| crystal | case | functional | result |
|---|---|---|---|
| NiCl adsorbate on the NiAl(110) slab with mixed Al–Ni termination and a pre-existing H adlayer of 12.8 atoms/nm² | 0.94 nm² cell | rev-vdW-DF2 | shortest bond from adsorbate Ni to surface Al 2.40 Å; shortest bond from adsorbate Ni to surface Ni 2.40 Å; shortest bond from adsorbate Cl to surface Al 2.48 Å; Ni-Cl bond length within the adsorbate 2.22 Å |
| Ni(CH2CHCH) adsorbed on the (10-11) facet of Ni2Al3 with Al as the terminating layer | - | rev-vdW-DF2 | shortest bond from adsorbate Ni to surface Al 2.29 Å; shortest bond from adsorbate C to surface Al 2.08 Å; Ni-C bond length within the adsorbate 1.99 Å; C-H bond length within the adsorbate 1.10 Å; longest C-C bond length within the adsorbate 1.47 Å |